DFT results

GW (G₀W₀@r²SCAN) run on monoclinic Cd4Zn2S3Te3 [Cm, No. 8], (001) in-plane biaxial strain of -1% finished: computed smallest direct gap = 1.131 eV